DFT results

Compound & Space group & Case & Method & Remark & Result \\
\hline
CuAl$_{2}$ & I4/mcm & Sb diffusion via vacancies, substitutional on the Al site, paired with V_Al & PBEsol on r2SCAN geometries & not checked against measurements; an upper bound; activation energies built on it missed their lab check & energy barrier for migration parallel to [001] 0.75 eV; upper limit of the migration energy within the (110) plane 0.76 eV; upper bound on the migration barrier for three-dimensional diffusion 1.08 eV; highest saddle-point energy for solute jumps, relative to the most stable solute–vacancy pair 0.71 eV \\
diffusion of the pair of substitutional Cl and a vacancy on Ru sites along the coincidence interface of RuAl(110) with O-terminated α-quartz SiO2(0001) & - & matched at 10:6 surface cells, rotated by 0°, SiO2 strained by 1.1% and -1% & DFT-r2SCAN & this method missed its lab check; an idealized interface; the host has moments that may be an artifact; not relaxed in its magnetic state; a lower path may exist; the interface was relaxed in a higher electronic state & migration activation energy E$_{a}$,m parallel to [1$\bar{1}$0] 3.63 eV; excess migration barrier over bulk for the easiest direction 1.33 eV; migration barrier in the easiest direction minus the bulk's, plus the segregation energy -6.06 eV \\